Simulation summary

Q: What does Meep, on r2SCAN with the gap of HSE06 give for Li₂MgGeTe₄ (space group I4̄)?
A: The wire-grid polarizer extinction ratio at 248 nm is 45.3 dB and the transmittance of the wire-grid polariser at a wavelength of 248 nm is 37 %.

Task: estimate the DFT-r2SCAN result for YRh₄Cd (space group F4̄3m).
Answer: ΔHf -0.46 eV atom⁻¹

Task: estimate the DFT-r2SCAN result for OsIr₃Al₄ (space group Im3̄m).
Answer: modulus of elasticity in shear 150 GPa and Young's modulus E 377 GPa

Q: What does r2SCAN with independent particles and HSE06's gap, at 589 nm give for MoO2Cl2 (space group R32)?
A: The birefringence at 589 nm (if below the direct band gap) is 0.314 and the index of refraction at λ = 589 nm (if hν is below the direct bandgap) is 2.13.

Task: estimate the r2SCAN+rVV10 result for the (101̄4) surface of NaAcS₂ (space group R3̄m).
Answer: specific surface energy 0.54 J m-2

Q: What does r2SCAN+rVV10 give for SnBi₆Sb₂Se (space group R3m)?
A: The atomic volume is 32.9 A^3/atom.

Q: What does DFT-r2SCAN give for MgHgSe₂ (space group I4̄2d)?
A: The density is 5.71 g/cm^3, the energy relative to competing phases is 17 meV/atom and the crystal binding energy relative to isolated atoms is 2.66 eV atom⁻¹.

Task: estimate the r2SCAN+rVV10 result for the (100) surface of Ni₄Bi₃ (space group Cmcm) (spin-restricted).
Answer: specific surface energy 0.83 J m-2

Q: What does r2SCAN+U+rVV10 give for Pb₂MgMn₂Se₃Br₄ (space group C2/m)?
A: The largest atom-resolved magnetic moment is 4.45 μ_B, the saturation magnetization is 0.00 T and the ferromagnetic stabilization energy relative to the lowest competing magnetic order is -21 meV per magnetic atom.

Q: What does DFT-HSE06 give for Li₂MgNb₄Ru₄Ge₄ (space group P4̄2m)?
A: The net spin moment is 0.00 Bohr magnetons per atom.

Task: estimate the r2SCAN+rVV10 result for Cu₂GaAlTe₄ (space group I4̄).
Answer: density 5.64 g/cm^3, energy relative to competing phases 1 meV/atom and crystal binding energy relative to isolated atoms 3.47 eV atom⁻¹

Q: What does the bands' velocities (r2SCAN, with PBEsol's spin-orbit correction) give for Sc₃TeS (space group P2₁/m)?
A: The plasma frequency (r2SCAN, with any SOC correction) is 2.27 eV.